Computed values

Calculations on AgCr(PO4)2 (P-1) with r2SCAN+U yield a P a-axis RMS displacement at 298 K of 0.069 Å, a P rms displacement from equilibrium along b, ⟨u_b²⟩^(1/2), at 298 K of 0.065 Å, a root mean square atomic displacement (P, ∥ c, 298 K) of 0.076 Å, an O a-axis RMS displacement at 298 K of 0.094 Å, an O rms displacement from equilibrium along b, ⟨u_b²⟩^(1/2), at 298 K of 0.089 Å and a root mean square atomic displacement (O, ∥ c, 298 K) of 0.099 Å.
Calculations on CaYCuTe3 (P21/m) with r2SCAN+rVV10 yield a Cu a-axis RMS displacement at 298 K of 0.154 Å, a Cu rms displacement from equilibrium along b, ⟨u_b²⟩^(1/2), at 298 K of 0.148 Å, a root mean square atomic displacement (Cu, ∥ c, 298 K) of 0.138 Å, a Te a-axis RMS displacement at 298 K of 0.113 Å, a Te rms displacement from equilibrium along b, ⟨u_b²⟩^(1/2), at 298 K of 0.099 Å and a root mean square atomic displacement (Te, ∥ c, 298 K) of 0.109 Å.
With r2SCAN+U, we obtain for SrCaCo(PO4)2 (P-1) a Sr a-axis RMS displacement at 298 K of 0.109 Å, a Sr rms displacement from equilibrium along b, ⟨u_b²⟩^(1/2), at 298 K of 0.097 Å, a root mean square atomic displacement (Sr, ∥ c, 298 K) of 0.089 Å, a Ca a-axis RMS displacement at 298 K of 0.099 Å, a Ca rms displacement from equilibrium along b, ⟨u_b²⟩^(1/2), at 298 K of 0.083 Å and a root mean square atomic displacement (Ca, ∥ c, 298 K) of 0.083 Å.
With r2SCAN+U, we obtain for Ti3V2O9 (C2/c) an O a-axis RMS displacement at 298 K of 0.070 Å, an O rms displacement from equilibrium along b, ⟨u_b²⟩^(1/2), at 298 K of 0.068 Å and a root mean square atomic displacement (O, ∥ c, 298 K) of 0.072 Å.
Calculations on Ca5MnS6 (C2/m, no. 12) with r2SCAN yield a Ca a-axis RMS displacement at 298 K of 0.090 Å, a Ca rms displacement from equilibrium along b, ⟨u_b²⟩^(1/2), at 298 K of 0.089 Å, a root mean square atomic displacement (Ca, ∥ c, 298 K) of 0.090 Å, a Mn a-axis RMS displacement at 298 K of 0.125 Å, a Mn rms displacement from equilibrium along b, ⟨u_b²⟩^(1/2), at 298 K of 0.127 Å and a root mean square atomic displacement (Mn, ∥ c, 298 K) of 0.126 Å.
With r2SCAN, we obtain for BaZnSn (P63/mmc) a root mean square atomic displacement (Ba, ∥ c, 298 K) of 0.113 Å, a Ba RMS displacement ⊥ c at 298 K of 0.110 Å, a root mean square atomic displacement (Zn, ∥ c, 298 K) of 0.132 Å, a Zn RMS displacement ⊥ c at 298 K of 0.102 Å, a root mean square atomic displacement (Sn, ∥ c, 298 K) of 0.127 Å and a Sn RMS displacement ⊥ c at 298 K of 0.090 Å.
With r2SCAN+rVV10, we obtain for BaIn2Te4 (Cccm, no. 66) a Te a-axis RMS displacement at 298 K of 0.129 Å, a Te rms displacement from equilibrium along b, ⟨u_b²⟩^(1/2), at 298 K of 0.130 Å and a root mean square atomic displacement (Te, ∥ c, 298 K) of 0.128 Å.
Calculations on BaMgSe2 (Pnma) with r2SCAN+rVV10 yield a Se a-axis RMS displacement at 298 K of 0.103 Å, a Se rms displacement from equilibrium along b, ⟨u_b²⟩^(1/2), at 298 K of 0.100 Å and a root mean square atomic displacement (Se, ∥ c, 298 K) of 0.103 Å.
Calculations on CdCo(AsO4)(OH) (Pnma) with r2SCAN+U yield a H a-axis RMS displacement at 298 K of 0.113 Å, a H rms displacement from equilibrium along b, ⟨u_b²⟩^(1/2), at 298 K of 0.157 Å, a root mean square atomic displacement (H, ∥ c, 298 K) of 0.156 Å, an As a-axis RMS displacement at 298 K of 0.077 Å, an As rms displacement from equilibrium along b, ⟨u_b²⟩^(1/2), at 298 K of 0.078 Å and a root mean square atomic displacement (As, ∥ c, 298 K) of 0.069 Å.
Calculations on γ-eucryptite (LiAlSiO4) with r2SCAN yield a Si a-axis RMS displacement at 298 K of 0.071 Å, a Si rms displacement from equilibrium along b, ⟨u_b²⟩^(1/2), at 298 K of 0.068 Å, a root mean square atomic displacement (Si, ∥ c, 298 K) of 0.073 Å, an O a-axis RMS displacement at 298 K of 0.090 Å, an O rms displacement from equilibrium along b, ⟨u_b²⟩^(1/2), at 298 K of 0.088 Å and a root mean square atomic displacement (O, ∥ c, 298 K) of 0.092 Å.
Calculations on Cd2Sn2SbP3 (C2, no. 5) with r2SCAN+rVV10 yield a Cd a-axis RMS displacement at 298 K of 0.131 Å, a Cd rms displacement from equilibrium along b, ⟨u_b²⟩^(1/2), at 298 K of 0.130 Å, a root mean square atomic displacement (Cd, ∥ c, 298 K) of 0.129 Å, a Sn a-axis RMS displacement at 298 K of 0.101 Å, a Sn rms displacement from equilibrium along b, ⟨u_b²⟩^(1/2), at 298 K of 0.106 Å and a root mean square atomic displacement (Sn, ∥ c, 298 K) of 0.106 Å.
With r2SCAN+rVV10, we obtain for C4H8CuF2N2O2 (P2_1/c, no. 14) a Cu a-axis RMS displacement at 298 K of 0.138 Å, a Cu rms displacement from equilibrium along b, ⟨u_b²⟩^(1/2), at 298 K of 0.119 Å, a root mean square atomic displacement (Cu, ∥ c, 298 K) of 0.119 Å, a C a-axis RMS displacement at 298 K of 0.141 Å, a C rms displacement from equilibrium along b, ⟨u_b²⟩^(1/2), at 298 K of 0.196 Å and a root mean square atomic displacement (C, ∥ c, 298 K) of 0.155 Å.
Calculations on gadolinium orthothiophosphate (I4_1/acd, no. 142) with r2SCAN yield a root mean square atomic displacement (Gd, ∥ c, 298 K) of 0.092 Å, a Gd RMS displacement ⊥ c at 298 K of 0.102 Å, a root mean square atomic displacement (P, ∥ c, 298 K) of 0.086 Å, a P RMS displacement ⊥ c at 298 K of 0.097 Å, a root mean square atomic displacement (S, ∥ c, 298 K) of 0.108 Å and a S RMS displacement ⊥ c at 298 K of 0.114 Å.
With r2SCAN, we obtain for BaCaP4O12 (P21/c) a P a-axis RMS displacement at 298 K of 0.082 Å, a P rms displacement from equilibrium along b, ⟨u_b²⟩^(1/2), at 298 K of 0.090 Å, a root mean square atomic displacement (P, ∥ c, 298 K) of 0.092 Å, an O a-axis RMS displacement at 298 K of 0.111 Å, an O rms displacement from equilibrium along b, ⟨u_b²⟩^(1/2), at 298 K of 0.120 Å and a root mean square atomic displacement (O, ∥ c, 298 K) of 0.121 Å.
Calculations on LaGaSe2 (Cm, no. 8) with r2SCAN+rVV10 yield a La a-axis RMS displacement at 298 K of 0.078 Å, a La rms displacement from equilibrium along b, ⟨u_b²⟩^(1/2), at 298 K of 0.079 Å, a root mean square atomic displacement (La, ∥ c, 298 K) of 0.086 Å, a Ga a-axis RMS displacement at 298 K of 0.140 Å, a Ga rms displacement from equilibrium along b, ⟨u_b²⟩^(1/2), at 298 K of 0.106 Å and a root mean square atomic displacement (Ga, ∥ c, 298 K) of 0.093 Å.
Calculations on Ga2Al2As2O9 (Pbam, no. 55) with r2SCAN yield a Ga a-axis RMS displacement at 298 K of 0.065 Å, a Ga rms displacement from equilibrium along b, ⟨u_b²⟩^(1/2), at 298 K of 0.067 Å, a root mean square atomic displacement (Ga, ∥ c, 298 K) of 0.065 Å, an Al a-axis RMS displacement at 298 K of 0.067 Å, an Al rms displacement from equilibrium along b, ⟨u_b²⟩^(1/2), at 298 K of 0.066 Å and a root mean square atomic displacement (Al, ∥ c, 298 K) of 0.055 Å.
With r2SCAN+rVV10, we obtain for chalcopyrite zinc tin diarsenide a root mean square atomic displacement (Zn, ∥ c, 298 K) of 0.112 Å, a Zn RMS displacement ⊥ c at 298 K of 0.113 Å, a root mean square atomic displacement (Sn, ∥ c, 298 K) of 0.097 Å, a Sn RMS displacement ⊥ c at 298 K of 0.098 Å, a root mean square atomic displacement (As, ∥ c, 298 K) of 0.097 Å and an As RMS displacement ⊥ c at 298 K of 0.097 Å.
With r2SCAN, we obtain for LaAlTeO6 (P-31c, no. 163) a root mean square atomic displacement (O, ∥ c, 298 K) of 0.085 Å and an O RMS displacement ⊥ c at 298 K of 0.081 Å.
Calculations on Cs2(N3)Br (P4/mbm) with r2SCAN+rVV10 yield a root mean square atomic displacement (Cs, ∥ c, 298 K) of 0.146 Å, a Cs RMS displacement ⊥ c at 298 K of 0.161 Å, a root mean square atomic displacement (N, ∥ c, 298 K) of 0.177 Å, a N RMS displacement ⊥ c at 298 K of 0.157 Å, a root mean square atomic displacement (Br, ∥ c, 298 K) of 0.170 Å and a Br RMS displacement ⊥ c at 298 K of 0.155 Å.
Calculations on CaRuO4 (P-1) with r2SCAN yield an O a-axis RMS displacement at 298 K of 0.100 Å, an O rms displacement from equilibrium along b, ⟨u_b²⟩^(1/2), at 298 K of 0.099 Å and a root mean square atomic displacement (O, ∥ c, 298 K) of 0.096 Å.
Calculations on BiAlTeO6 (P-31c) with r2SCAN yield a root mean square atomic displacement (Bi, ∥ c, 298 K) of 0.073 Å, a Bi RMS displacement ⊥ c at 298 K of 0.077 Å, a root mean square atomic displacement (Al, ∥ c, 298 K) of 0.076 Å, an Al RMS displacement ⊥ c at 298 K of 0.061 Å, a root mean square atomic displacement (Te, ∥ c, 298 K) of 0.063 Å and a Te RMS displacement ⊥ c at 298 K of 0.052 Å.
With r2SCAN, we obtain for CaIrTeO6 (P-31c, no. 163) a root mean square atomic displacement (Ca, ∥ c, 298 K) of 0.076 Å, a Ca RMS displacement ⊥ c at 298 K of 0.085 Å, a root mean square atomic displacement (Ir, ∥ c, 298 K) of 0.072 Å, an Ir RMS displacement ⊥ c at 298 K of 0.055 Å, a root mean square atomic displacement (Te, ∥ c, 298 K) of 0.073 Å and a Te RMS displacement ⊥ c at 298 K of 0.057 Å.
Calculations on zinc fluorozirconate (R-3, no. 148) with r2SCAN yield a root mean square atomic displacement (Zn, ∥ c, 298 K) of 0.092 Å, a Zn RMS displacement ⊥ c at 298 K of 0.097 Å, a root mean square atomic displacement (Zr, ∥ c, 298 K) of 0.085 Å, a Zr RMS displacement ⊥ c at 298 K of 0.090 Å, a root mean square atomic displacement (F, ∥ c, 298 K) of 0.137 Å and a F RMS displacement ⊥ c at 298 K of 0.133 Å.
With r2SCAN, we obtain for BeO (P63/m) a root mean square atomic displacement (Be, ∥ c, 298 K) of 0.065 Å, a Be RMS displacement ⊥ c at 298 K of 0.070 Å, a root mean square atomic displacement (O, ∥ c, 298 K) of 0.058 Å and an O RMS displacement ⊥ c at 298 K of 0.064 Å.
With r2SCAN, we obtain for BaAl4As2O12 (I4/m) a root mean square atomic displacement (Ba, ∥ c, 298 K) of 0.092 Å, a Ba RMS displacement ⊥ c at 298 K of 0.079 Å, a root mean square atomic displacement (Al, ∥ c, 298 K) of 0.052 Å, an Al RMS displacement ⊥ c at 298 K of 0.059 Å, a root mean square atomic displacement (As, ∥ c, 298 K) of 0.044 Å and an As RMS displacement ⊥ c at 298 K of 0.051 Å.
Calculations on La4N2Te2S (C2/m, no. 12) with r2SCAN+rVV10 yield a La a-axis RMS displacement at 298 K of 0.086 Å, a La rms displacement from equilibrium along b, ⟨u_b²⟩^(1/2), at 298 K of 0.083 Å, a root mean square atomic displacement (La, ∥ c, 298 K) of 0.087 Å, a N a-axis RMS displacement at 298 K of 0.088 Å, a N rms displacement from equilibrium along b, ⟨u_b²⟩^(1/2), at 298 K of 0.091 Å and a root mean square atomic displacement (N, ∥ c, 298 K) of 0.097 Å.
With r2SCAN, we obtain for Ba2Gd2Si4O13 (C2/c, no. 15) a Ba a-axis RMS displacement at 298 K of 0.090 Å, a Ba rms displacement from equilibrium along b, ⟨u_b²⟩^(1/2), at 298 K of 0.085 Å, a root mean square atomic displacement (Ba, ∥ c, 298 K) of 0.086 Å, a Gd a-axis RMS displacement at 298 K of 0.069 Å, a Gd rms displacement from equilibrium along b, ⟨u_b²⟩^(1/2), at 298 K of 0.073 Å and a root mean square atomic displacement (Gd, ∥ c, 298 K) of 0.067 Å.
With r2SCAN+rVV10, we obtain for Ca6TeSe5 (C2/m, no. 12) a Ca a-axis RMS displacement at 298 K of 0.098 Å, a Ca rms displacement from equilibrium along b, ⟨u_b²⟩^(1/2), at 298 K of 0.098 Å, a root mean square atomic displacement (Ca, ∥ c, 298 K) of 0.098 Å, a Te a-axis RMS displacement at 298 K of 0.089 Å, a Te rms displacement from equilibrium along b, ⟨u_b²⟩^(1/2), at 298 K of 0.090 Å and a root mean square atomic displacement (Te, ∥ c, 298 K) of 0.090 Å.
Calculations on Ba2MgReN4 (P2_1/m, no. 11) with r2SCAN yield a Ba a-axis RMS displacement at 298 K of 0.087 Å, a Ba rms displacement from equilibrium along b, ⟨u_b²⟩^(1/2), at 298 K of 0.096 Å, a root mean square atomic displacement (Ba, ∥ c, 298 K) of 0.074 Å, a Mg a-axis RMS displacement at 298 K of 0.077 Å, a Mg rms displacement from equilibrium along b, ⟨u_b²⟩^(1/2), at 298 K of 0.073 Å and a root mean square atomic displacement (Mg, ∥ c, 298 K) of 0.087 Å.
With r2SCAN, we obtain for RbNd2CuS4 (Cmcm, no. 63) a Rb a-axis RMS displacement at 298 K of 0.117 Å, a Rb rms displacement from equilibrium along b, ⟨u_b²⟩^(1/2), at 298 K of 0.115 Å, a root mean square atomic displacement (Rb, ∥ c, 298 K) of 0.149 Å, a Nd a-axis RMS displacement at 298 K of 0.083 Å, a Nd rms displacement from equilibrium along b, ⟨u_b²⟩^(1/2), at 298 K of 0.091 Å and a root mean square atomic displacement (Nd, ∥ c, 298 K) of 0.090 Å.
With r2SCAN, we obtain for La2ZrO5 (Pnma, no. 62) a La a-axis RMS displacement at 298 K of 0.104 Å, a La rms displacement from equilibrium along b, ⟨u_b²⟩^(1/2), at 298 K of 0.071 Å, a root mean square atomic displacement (La, ∥ c, 298 K) of 0.087 Å, a Zr a-axis RMS displacement at 298 K of 0.070 Å, a Zr rms displacement from equilibrium along b, ⟨u_b²⟩^(1/2), at 298 K of 0.055 Å and a root mean square atomic displacement (Zr, ∥ c, 298 K) of 0.067 Å.
With r2SCAN, we obtain for Y3AlVS7 (P63) a root mean square atomic displacement (Y, ∥ c, 298 K) of 0.088 Å, an Y RMS displacement ⊥ c at 298 K of 0.090 Å, a root mean square atomic displacement (Al, ∥ c, 298 K) of 0.076 Å, an Al RMS displacement ⊥ c at 298 K of 0.091 Å, a root mean square atomic displacement (V, ∥ c, 298 K) of 0.078 Å and a V RMS displacement ⊥ c at 298 K of 0.079 Å.